Simulation summary

Ag2F6GaHg [C2/m]
functional: DFT (PBEsol)
formation energy: -1.60 eV per atom

As2S6Ti [R3]
functional: r²SCAN+D3(BJ)-ATM
electron effective mass: 2.11 electron masses

Fe2O7Sb2 [C2/m]
functional: r2SCAN meta-GGA
remark: not the ground state; without LO-TO splitting
highest zone-center phonon: 885 cm⁻¹

AsFe2PSr [I4mm]
functional: PBEsol+DMFT
largest lasting moment of a d shell in the paramagnet: 0.285 μB
largest instantaneous moment of a d shell: 1.744 μB
mass enhancement of the quasiparticles: 1.430

ordered AlP0.25As0.5Sb0.25 [I-42m]
functional: GFN1-xTB (tight binding)
volume: 22.3 Å³ per atom

ordered SiSe1.5S0.5 [P21]
functional: r²SCAN+D4
volume: 25.8 Å³ per atom

Cl3CsIKPd [Pm]
functional: HSE06 hybrid DFT
formation energy: -1.47 eV per atom

NbTa2 [Fd-3m]
functional: HSE06 hybrid DFT
highest zone-centre vibration of the computed cell: 268.9 cm⁻¹

Mg2NbPd3 [P4/mmm], +2% biaxial strain parallel to (100), zero out-of-plane strain
functional: N12
remark: doubtful
energy relative to the unstrained cell: 10.24 meV/atom

Cu2RhZn4 [I4/mmm]
functional: HSE06 hybrid DFT
remark: doubtful: it includes the strain energy of another functional's geometry
formation energy: -0.27 eV per atom

MgZn2SeTe2 [P3m1]
functional: HSE12s
calculated smallest direct gap: 1.623 eV

B2BaO3S3Zr [P1]
functional: r²SCAN+rVV10
formation energy: -2.26 eV per atom